When RuOF4 adsorbed on Ru(0001) precovered with 11.8 H per nm² (1.02 nm² cell) is calculated with rev-vdW-DF2, the shortest Ru-Ru bond length at the adsorbate/surface interface is 2.50 Å, the d(F_ads–Ru_surf), shortest is 2.13 Å, the d(O_ads–Ru_surf), shortest is 1.98 Å, the longest Ru-F bond length in the adsorbate is 2.04 Å and the internal Ru-O bond length of the adsorbate is 1.96 Å.